Simulation summary

optB88-vdW predicts that Mo has a B_0 of 262 GPa. In experiments on Mo (Im-3m), the bulk modulus is 266 GPa (isothermal, piston-cylinder compression).
PBE+D3(BJ) predicts that B₂NP (space group Cmm2, orthorhombic) has a calculated lowest direct bandgap of 0.902 eV.
PET-MAD-S 1.6 (machine-learned potential) predicts that WSiC₂ (space group P3m1, trigonal) (+2.4% (101̄0) biaxial strain) has a strain energy of 19.30 meV atom⁻¹ and a half-trace of the in-plane stress tensor (compression negative) of 11.09 GPa.
GGA-PBE predicts that In₂AlN₃ (space group P6₃mc, hexagonal) has a calculated bandgap of 0.39 eV.
GGA-PBEsol gives beta-Ge3N4 (space group P63/m) (+0.5% biaxial strain in the (0001) plane) an electron band mass of 0.23 m0.
GGA-PBE gives Ag₃Cu₃Sn₂ (space group Pm, monoclinic) (+2% (001) biaxial strain) an atomic volume of 17.2 Å³/atom.
GW (G0W0@PBE) gives ScInGa₂O₆ (space group R3, rhombohedral) (+2.25% (0001) biaxial strain) a calculated lowest direct bandgap of 3.936 eV.
GGA-PBEsol gives In₂GaP₂As (space group P3m1, trigonal) (+3% (101̄0) biaxial strain) a unit cell dimension c of 10.41 Å, a mass per unit volume of 4.739 g/cm3, a mean nearest-neighbour distance of 2.512 Å, a minimum first-shell coordination distance d_min of As of 2.496 Å, a longest center-to-vertex distance in the As coordination polyhedron of 2.605 Å and an ε_⊥ (normal to the (101̄0) plane) of -2.099 %.
GGA-PBEsol gives SrMgCuAs₂ (space group P3m1, trigonal) (using the SrMgCuSb₂ cell parameters) a density of states N(E) averaged over approximately E_F ± 0.2 eV of 0.550 states/eV per atom.
MACE-MPA-0 (machine-learned potential) gives MgHfNb₂ (space group Pmm2, orthorhombic) (P = 8 GPa) (remark: doubtful: it relaxed to a cell whose proportions differ from the given one's by over 8%) an atomic volume of 18.3 Å³/atom.
MACE-MPA-0 (machine-learned potential) predicts that Nb3V3S8 (space group Pm) has an E_form of -1.02 eV atom⁻¹.
r²SCAN gives Au₂Al (space group P6₃/mmc, hexagonal) a density of states N(E) averaged over approximately E_F ± 0.2 eV of 0.219 states/eV per atom.
GGA-PBE gives ordered Cs₀.₂K₀.₈ (space group C2/m, monoclinic) (remark: without LO-TO splitting) an ω_max(Γ) of 68 cm-1.
r2SCAN+D3(BJ) predicts that ordered Ge₀.₂₅Si₀.₇₅O₂ (space group C2/m, monoclinic) (remark: without LO-TO splitting) has an ω_max(Γ) of 940 cm-1.
PET-OMat-S (machine-learned potential) predicts that Ta2NbAl9 (space group Fmmm) (-0.8% uniaxial strain along [001]) has an atomic volume of 15.9 Å³/atom.
GGA-PBE predicts that RbBiO₂ (space group R3̄m, rhombohedral) has a calculated bandgap of 0.81 eV.
GGA-PBEsol gives Li₆CdGa₅ (space group P3m1, trigonal) (remark: doubtful) a density of states N(E) averaged over approximately E_F ± 0.4 eV of 0.140 states/eV per atom.
GGA-PBEsol gives Fe₆PtNi (space group P4/mmm, tetragonal) ([110] axis strained uniaxially by -1.5%) an atomic volume of 11.8 Å³/atom.
r²SCAN gives SrNi₂PbO₆ (space group Amm2, orthorhombic) a magnetic moment of 0.17 μB per atom.
GGA-PBEsol predicts that ThSbTe (space group P4/nmm, tetragonal) (+0.5% (001) biaxial strain) has an atomic volume of 29.1 Å³/atom.
GGA-PBEsol predicts that ScTiAl2O6 (space group R3) has an atomic volume of 9.6 Å³/atom.
MACE-MPA-0+D3(BJ) (machine-learned potential) gives ordered InAl₀.₅Ga₀.₅O₃ (space group Cm, monoclinic) an E_form of -2.11 eV atom⁻¹.
PET-OMAD-S (machine-learned potential) predicts that PdAuIn₈ (space group C222, orthorhombic) has an atomic volume of 23.5 Å³/atom.
BLYP gives HfSnO₄ (space group P4̄m2, tetragonal) a calculated bandgap of 1.88 eV.